Computed values

Within r²SCAN+rVV10, a free-standing TiO₂(110) thin film (rutile, P42/mnm, 6 cation layers) (2×1 cell, bare, doped with 1 Al for Ti and 1 interstitial H per 38 Å² cell, dopants in the second cation layer) (remark: not checked against measurements; the k-mesh can miss a band edge) is found to have an ionisation energy (face near the dopants) of 7.71 eV, an ionisation energy (far face) of 7.63 eV, an electron affinity (face near the dopants) of 5.36 eV, an electron affinity (far face) of 5.27 eV and a calculated band gap (counting any surface states) of 2.36 eV.